DFT results

compound  system  functional  remark  result
amorphous In-Zn-O with In:Zn = 1:2  O atom (bonded to 2 In and 1 Zn; 1.65 Å from the defect) at interstitial H (charge +1; as a hydroxyl; nearest metals Zn at 2.2 Å, Zn at 2.5 Å, In at 2.6 Å, In at 2.6 Å and In at 2.8 Å)  DFT-r2SCAN  such values missed their lab check; a learned potential made the glass  ¹⁷O QCC (C_Q) 3.63 MHz; quadrupole asymmetry parameter η 0.42
amorphous In-Zn-O with In:Zn = 1:1  O atom (bonded to 2 In and 2 Zn; 3.56 Å from the defect) (the higher in coupling of 2 such) at an O vacancy (charge +2; the missing O was bonded to 1 In and 2 Zn; nearest metals Zn at 2.0 Å, Zn at 2.1 Å, In at 2.2 Å, Zn at 3.4 Å and Zn at 3.6 Å)  DFT-r2SCAN  such values missed their lab check; a learned potential made the glass; the sign means little, as η is near 1  ¹⁷O QCC (C_Q) 2.64 MHz; quadrupole asymmetry parameter η 0.90
amorphous Ga-Zn oxide (Ga:Zn = 1:5)  O atom (bonded to 4 Zn; 2.80 Å from the defect) at an O vacancy (charge +2; the missing O was bonded to 1 Ga and 2 Zn; nearest metals Zn at 1.8 Å, Zn at 1.8 Å, Ga at 2.9 Å, Zn at 3.1 Å and Zn at 3.5 Å)  LAK on r2SCAN geometries  such values missed their lab check; a learned potential made the glass  ¹⁷O QCC (C_Q) -2.23 MHz
amorphous In-Ga-Zn oxide (In:Ga:Zn = 2:1:3)  O atom (bonded to 2 Ga and 2 Zn; 3.99 Å from the defect) at an O vacancy holding one H (charge -1; as H on metal; the missing O was bonded to 2 In, 1 Ga and 1 Zn; nearest metals In at 1.8 Å, In at 2.2 Å, Ga at 2.4 Å, Zn at 2.8 Å and Zn at 3.4 Å)  LAK on r2SCAN geometries  such values missed their lab check; a learned potential made the glass; it may ionize in a larger cell; metals trap two of the electrons, and in HSE06 such forms are almost never as stable as charge +1; includes a lasting rearrangement of the glass  ¹⁷O QCC (C_Q) 2.03 MHz
amorphous In-Ga-Zn oxide (In:Ga:Zn = 2:3:1)  O atom (bonded to 1 In and 2 Ga; 3.58 Å from the defect) at interstitial H (charge -1; as a hydroxyl; nearest metals Ga at 2.4 Å, Ga at 2.5 Å, In at 2.6 Å, Ga at 2.7 Å and In at 2.9 Å)  HSE06 on r2SCAN geometries  such values missed their lab check; a learned potential made the glass; it may ionize in a larger cell; metals trap two of the electrons, and in HSE06 such forms are almost never as stable as charge +1  ¹⁷O QCC (C_Q) 4.58 MHz
a-InGaZnO (In:Ga:Zn = 4:1:1)  O atom (bonded to 2 In and 1 Ga; 3.82 Å from the defect) at interstitial H (charge -1; as a hydroxyl; nearest metals Zn at 2.3 Å, In at 2.6 Å, In at 2.6 Å, Zn at 2.9 Å and In at 3.0 Å)  LAK on r2SCAN geometries  such values missed their lab check; a learned potential made the glass; it may ionize in a larger cell; metals trap two of the electrons, and in HSE06 such forms are almost never as stable as charge +1  ¹⁷O QCC (C_Q) 3.98 MHz
amorphous In-Ga-Zn oxide (In:Ga:Zn = 5:1:3)  O atom (bonded to 1 In and 3 Zn; to 1 In and 2 Zn without the defect; 2.21 Å from the defect) at an O vacancy (charge +2; the missing O was bonded to 2 In and 2 Zn; nearest metals In at 2.1 Å, Zn at 2.4 Å, In at 2.5 Å, Zn at 2.7 Å and Zn at 2.9 Å)  HSE06 on r2SCAN geometries  such values missed their lab check; a learned potential made the glass; includes a lasting rearrangement of the glass  ¹⁷O QCC (C_Q) -1.57 MHz
amorphous-phase In2O3  O atom (bonded to 4 In; 2.71 Å from the defect) at an O vacancy holding one H (charge +1; as H on metal; the missing O was bonded to 4 In; nearest metals In at 2.0 Å, In at 2.3 Å, In at 2.4 Å, In at 2.8 Å and In at 4.0 Å)  LAK on r2SCAN geometries  such values missed their lab check; a learned potential made the glass  ¹⁷O QCC (C_Q) 1.97 MHz
amorphous In-Ga-O with In:Ga = 1:1  O atom (bonded to 3 In and 1 Ga; 3.38 Å from the defect) at an O vacancy with one H 2.4 Å away (charge -1; as H on metal; the missing O was bonded to 1 In and 2 Ga; the metals nearest to the vacant site are Ga at 1.3 Å, In at 1.9 Å, Ga at 2.2 Å, Ga at 3.6 Å and In at 3.6 Å)  DFT-r2SCAN  such values missed their lab check; a learned potential made the glass; metals trap two of the electrons, and in HSE06 such forms are almost never as stable as charge +1  ¹⁷O QCC (C_Q) 1.26 MHz; quadrupole asymmetry parameter η 0.68
amorphous In-Zn-O with In:Zn = 5:1  O atom (bonded to 4 In; 3.23 Å from the defect) at an O vacancy (charge +2; the missing O was bonded to 3 In; nearest metals In at 2.3 Å, In at 2.5 Å, In at 3.0 Å, In at 3.6 Å and In at 3.7 Å)  LAK on r2SCAN geometries  such values missed their lab check; a learned potential made the glass; includes a lasting rearrangement of the glass  ¹⁷O QCC (C_Q) 1.73 MHz
amorphous In-Zn-O with In:Zn = 2:1  O atom (bonded to 3 In and 1 Zn at 2.14 to 2.17 Å), pristine, quenched model 3  r2SCAN with semicore states  such values missed their lab check; a learned potential made the glass  ¹⁷O QCC (C_Q) 2.84 MHz
amorphous In-Ga oxide (In:Ga = 1:2)  O atom (bonded to 2 In and 1 Ga; to 2 In and 2 Ga without the defect; 2.88 Å from the defect) at an O vacancy (charge +2; the missing O was bonded to 3 In and 1 Ga; nearest metals Ga at 2.3 Å, In at 2.3 Å, In at 2.4 Å, In at 2.7 Å and Ga at 2.9 Å)  HSE06 on r2SCAN geometries  such values missed their lab check; a learned potential made the glass  ¹⁷O QCC (C_Q) 3.08 MHz
a-InGaZnO (In:Ga:Zn = 1:3:6)  O atom (bonded to 2 Ga and 1 Zn; 2.79 Å from the defect) at interstitial H (charge -1; as a hydroxyl; nearest metals Zn at 2.5 Å, Ga at 2.5 Å, Zn at 2.5 Å, Ga at 2.7 Å and Zn at 3.0 Å)  HSE06 on r2SCAN geometries  such values missed their lab check; a learned potential made the glass; metals trap two of the electrons, and in HSE06 such forms are almost never as stable as charge +1; includes a lasting rearrangement of the glass  ¹⁷O QCC (C_Q) 4.10 MHz
a-InGaZnO (In:Ga:Zn = 3:1:1)  O atom (bonded to 3 In and 1 Ga; to 2 In and 1 Ga without the defect; 2.31 Å from the defect) at an O vacancy (charge +2; the missing O was bonded to 2 In and 1 Ga; nearest metals Ga at 1.8 Å, In at 2.0 Å, In at 2.5 Å, In at 3.4 Å and Zn at 3.5 Å)  LAK on r2SCAN geometries  such values missed their lab check; a learned potential made the glass; includes a lasting rearrangement of the glass  ¹⁷O QCC (C_Q) 1.89 MHz
a-InGaZnO (In:Ga:Zn = 1:3:2)  O atom (bonded to 1 In, 1 Ga and 1 Zn; 2.79 Å from the defect) at an O vacancy with one H 3.9 Å away (charge -1; as H on metal; the missing O was bonded to 2 Ga and 1 Zn; the metals nearest to the vacant site are Zn at 1.2 Å, Ga at 1.8 Å, Ga at 2.2 Å, Zn at 3.1 Å and Zn at 3.6 Å)  DFT-r2SCAN  such values missed their lab check; a learned potential made the glass; metals trap two of the electrons, and in HSE06 such forms are almost never as stable as charge +1; includes a lasting rearrangement of the glass  ¹⁷O QCC (C_Q) 4.46 MHz; quadrupole asymmetry parameter η 0.37
amorphous Ga-Zn-O with Ga:Zn = 1:2  O atom (bonded to 3 Zn; 3.46 Å from the defect) at an O vacancy (charge +2; the missing O was bonded to 1 Ga and 3 Zn; nearest metals Zn at 2.3 Å, Zn at 2.8 Å, Zn at 3.3 Å, Zn at 3.3 Å and Zn at 3.6 Å)  LAK on r2SCAN geometries  such values missed their lab check; a learned potential made the glass; includes a lasting rearrangement of the glass  ¹⁷O QCC (C_Q) 4.58 MHz